Computed values

BaScF$_5$ in P4/mmm, No. 123, lattice fixed to that of BaYF$_5$
functional: r2SCAN
remark: without LO-TO splitting
ω$_{max}$(Γ): 457 cm^-1

ordered Si$_{0.5}$Sn$_{0.5}$ in Fmmm, No. 69, under biaxial strain of +0.8% in the (010) plane
functional: PBEsol
computed band-gap energy: 0.00 eV

Sn$_3$NO$_4$F$_3$ in R3, No. 146, pressure: 5 GPa
functional: HSE06
remark: without LO-TO splitting
ω$_{max}$(Γ): 1442 cm^-1

IrAl3 in P2/c, on the lattice of AgAl3
functional: PBEsol
DOS within ~0.2 eV of E$_F$: 0.426 states/eV per atom

2H-tungsten(IV) selenide in P6$_3$/mmc, No. 194, +6.75% [1$\bar{1}$00]/[11$\bar{2}$0] shear strain
functional: LDA
min. optical phonon freq. at Γ (imag. as negative): 24.17 cm^-1

KInSe$_2$ in P$\bar{3}$m1, No. 164
functional: PBEsol
formation energy per atom: -0.85 eV per atom

ordered Cs$_{1.5}$Rb$_{0.5}$S in P$\bar{4}$m2, No. 115
functional: optPBE-vdW
m$_h$* (harmonic average over directions): 2.221 m0
G$_{VRH}$: 5.73 GPa
VRH Young's modulus: 15.30 GPa
second-order elastic constant C$_{11}$: 22.70 GPa
second-order elastic constant C$_{12}$: 13.85 GPa

sulfur(IV) oxide (SO$_2$) in Aea2, No. 41, pressure: 1 GPa
functional: PET-OMAD-S+D3(BJ) (machine-learned potential)
min. optical phonon freq. at Γ (imag. as negative): 65.24 cm^-1

ZnHg$_3$TeSe$_3$ in Cm, No. 8
functional: PBEsol
min. optical phonon freq. at Γ (imag. as negative): 21.66 cm^-1

Sr$_2$YScNi$_4$Zn$_2$ in C222, No. 21
functional: AM05
formation energy per atom: -0.14 eV per atom

AgIr$_2$Cu in P4/mmm, No. 123
functional: r2SCAN
ρλ figure of merit for basal-plane transport: 4.301 10⁻¹⁶ Ω m²
ρ$_0$ × λ (∥ c): 10.99 10⁻¹⁶ Ω m²

LiRhIn2 in Fm-3m
functional: WC
DOS within ~0.2 eV of E$_F$: 0.373 states/eV per atom
avg. Fermi velocity v$_F$: 8.960 10⁵ m/s

RbTlS in P3m1, No. 156
functional: LDA
mean atomic volume: 31.0 Å³/atom

Cu$_4$Zn$_2$Si$_2$Se$_7$S in Pm, No. 6
functional: TM
computed band-gap energy: 0.77 eV

SnPbS$_4$ in P2$_1$/c, No. 14
functional: r2SCAN+rVV10
formation energy per atom: -0.37 eV per atom

Zn$_2$ZrO$_4$ in Pbam, No. 55
functional: vdW-DF-cx+U
computed smallest direct gap: 3.002 eV

ScBiSe$_3$ in P2$_1$/m, No. 11
functional: r2SCAN50
computed smallest direct gap: 3.863 eV

AgHg$_2$AlSe$_3$S in Cm, No. 8
functional: PBEsol
K$_0$: 56 GPa

YTaN$_2$O in Ima2, No. 46
functional: PBEsol
transverse sound velocity v$_t$ of the polycrystalline aggregate: 3.550 km/s
θ$_D$ from elastic constants: 512.0 K

β-cristobalite silicon dioxide in I$\bar{4}$2d, No. 122, uniaxial strain ε = -2% along [110]
functional: non-SCC DFTB (tight binding)
E$_{strained}$ − E$_{unstrained}$: 0.836 meV/atom
uniaxial stress (tension positive): -0.945 GPa

MgCdSSe in P3m1, No. 156, pressure: 8 GPa
functional: mTASK
computed band-gap energy: 3.65 eV

CsHSe in I4mm, No. 107
functional: TM
computed smallest direct gap: 2.521 eV

AlZr$_3$Ti$_2$ in P4/mmm, No. 123
functional: HSE06
DOS within ~0.2 eV of E$_F$: 0.991 states/eV per atom
G$_{VRH}$: 39.60 GPa
VRH Young's modulus: 105.4 GPa
second-order elastic constant C$_{11}$: 167.3 GPa
second-order elastic constant C$_{12}$: 42.11 GPa
second-order elastic constant C$_{13}$: 96.63 GPa

HfZrZnN in C2/m, No. 12
functional: LDA
remark: doubtful: it includes the strain energy of another functional's geometry
formation energy per atom: -1.20 eV per atom

CsRbAs$_2$F$_8$ in C2, No. 5
functional: PBEsol
G$_{VRH}$: 4.24 GPa
VRH Young's modulus: 11.60 GPa
maximum zone-centre phonon frequency ω$_{max}$ of the modelled cell: 625.4 cm^-1
E$_{mix}$ (ref. CsAsF$_4$ and RbAsF$_4$, both C2): 0.114 meV/atom
Poisson's ratio ν$_H$ in the Hill approximation: 0.368
aggregate compressional wave velocity V$_P$: 2.377 km/s

SrIr$_2$P$_2$ in P3$_2$21, No. 154
functional: PBEsol
computed band-gap energy: 0.37 eV

CsRbH$_2$Br$_4$ in I422, No. 97
functional: PBEsol
remark: without LO-TO splitting
ω$_{max}$(Γ): 1004 cm^-1

disilicon dinitride oxide (Si$_2$N$_2$O) in Cc, No. 9
functional: r2SCAN+D3(BJ)-ATM
mean electronic dielectric constant ε$_∞$: 3.358
long-wavelength index of refraction (isotropic average): 1.832
experiment: Si2N2O (sinoite, Cmc21): refractive index 1.855 (at 589 nm, greatest principal value)

NaLi$_2$AgI$_4$ in I$\bar{4}$2m, No. 121
functional: r2SCAN+D4
static dielectric constant ε$_0$: 4.9

HfZrS$_2$Se$_2$ in Cm, No. 8
functional: HSE06+D3
computed smallest direct gap: 1.363 eV

Pd$_4$Zn$_2$AgSn in P4/mmm, No. 123
functional: r2SCAN
formation energy per atom: -0.42 eV per atom

W$_6$PtGa in Pm$\bar{3}$, No. 200
functional: PBEsol
remark: without LO-TO splitting
ω$_{max}$(Γ): 264 cm^-1